Calculated properties

Ca2Au3ZnGe4 (space group P-4m2); DFT-r2SCAN; wavelength (dip in reflectance) 530 nm; reflectance (dip in reflectance) 45 %
LaRhCN (space group P4/nmm); DFT-r2SCAN; wavelength (dip in reflectance) 620 nm; reflectance (dip in reflectance) 32 %
CaMg₂Pt (space group No. 63); DFT-r2SCAN; wavelength (dip in reflectance) 410 nm; reflectance (dip in reflectance) 44 %
CeMnH5 (space group Cmcm); DFT-r2SCAN; wavelength (dip in reflectance) 690 nm; reflectance (dip in reflectance) 19 %
Hf4AgZn (space group P4/mmm); DFT-r2SCAN; wavelength (dip in reflectance) 510 nm; reflectance (dip in reflectance) 49 %
Cu5Au6Zn (space group P2/m); DFT-r2SCAN; wavelength (dip in reflectance) 400 nm; reflectance (dip in reflectance) 44 %
Hf₄ZnGeC₂ (space group No. 187); DFT-r2SCAN; wavelength (dip in reflectance) 700 nm; reflectance (dip in reflectance) 45 %
HfNbAg (space group No. 129); DFT-r2SCAN; wavelength (dip in reflectance) 410 nm; reflectance (dip in reflectance) 50 %